r²SCAN+rVV10 predicts that the reaction Si-O + NH3 → Si-NH2 + H-O of one molecule with one Si-O bond in a-SiO2 after densification (single typical site: bond length 1.62 Å, Si under attack with 4 O neighbors, departing O with 2 Si neighbors and a bond angle of 137°) (remark: the glass is a bond-switching model; other bonds change too) has a zero-point energy correction to the pre-reaction complex energy (relative to the free gas and the empty glass) of 0.20 eV. r²SCAN+rVV10 gives the reaction Si-N + CH3OH → Si-OCH3 + H-N of one molecule with one Si-N bond in Si2N2O glass (one representative bond, length 1.75 Å, reacting Si center with 1 O and 3 N neighbors, departing N with 3 Si at 87° and 134° relative to the bond) (remark: a learned potential made the glass; other bonds change too) a zero-point energy correction to the pre-reaction complex energy (relative to the free gas and the empty glass) of 0.14 eV. r²SCAN+rVV10 gives the reaction Si-O + HCl → Si-Cl + H-O of one molecule with one Si-O bond in amorphous Hf2Si2O5N2 (at one 1.67 Å bond picked as typical, with the attacked Si bonded to 2 O and 2 N, and the leaving O to 2 Si at an angle of 129° to the bond) (remark: a learned potential made the glass; other bonds change too) a zero-point energy correction to the pre-reaction complex energy (relative to the free gas and the empty glass) of 0.08 eV and a zero-point energy correction to the reaction energy (relative to the free gas and the empty glass) of 0.16 eV. r²SCAN+rVV10 predicts that the reaction As-Se + NH3 → As-NH2 + H-Se of one molecule with one As-Se bond in As2Se3 glass (single typical site: bond length 2.5 Å, As under attack with 3 Se neighbors, departing Se with 2 As neighbors and a bond angle of 88°) (remark: a learned potential made the glass) has a zero-point energy correction to the pre-reaction complex energy (relative to the free gas and the empty glass) of 0.11 eV. r²SCAN+rVV10 predicts that the reaction Si-N + HCl → Si-Cl + H-N of one molecule with one Si-N bond in amorphous hydrogenated silicon-rich nitride (SiN:H) with 13 atomic percent hydrogen (simulation cell Si52N56H16) (single site chosen for low TS energy: bond length 1.78 Å, attacked Si bound to 3 N and 1 Si, leaving N bound to 3 Si, Si–N–Si angles of 103° and 113° to the reacting bond) (remark: the glass is a bond-switching model) has a zero-point energy correction to the pre-reaction complex energy (relative to the free gas and the empty glass) of 0.05 eV. r²SCAN+rVV10 gives the reaction Ca-O + NH3 → Ca-NH2 + H-O of one molecule with one Ca-O bond in CaMgSi2O6 glass (one 2.44-Å bond chosen as typical, the Ca under attack bonded to 5 O, the departing O to 1 Si, 1 Mg and 2 Ca at 90°, 95° and 123° to that bond) (remark: a learned potential made the glass) a zero-point energy correction to the pre-reaction complex energy (relative to the free gas and the empty glass) of 0.14 eV. r²SCAN+rVV10 predicts that the reaction Si-O + H2 → Si-H + H-O of one molecule with one Si-O bond in amorphous Al2SiO5 (at one 1.62 Å bond picked as typical, with the attacked Si bonded to 5 O, and the leaving O to 1 Si and 2 Al at angles of 93° and 132° to the bond) (remark: a learned potential made the glass) has a zero-point energy correction to the pre-reaction complex energy (relative to the free gas and the empty glass) of 0.12 eV. r²SCAN+rVV10 predicts that the reaction Si-Si + HCl → Si-Cl + H-Si of one molecule with one Si-Si bond in amorphous hydrogenated silicon with 10 at.% hydrogen content (simulated as H12Si108) (one bond picked for low ETS, r = 2.33 Å, attacked Si coordination: 4 Si, leaving Si coordination: 4 Si at 89°/111°/134° to the bond) (remark: a learned potential made the glass; some cells of the glass have a lower form) has a zero-point energy correction to the pre-reaction complex energy (relative to the free gas and the empty glass) of 0.02 eV and a zero-point energy correction to the reaction energy (relative to the free gas and the empty glass) of 0.05 eV.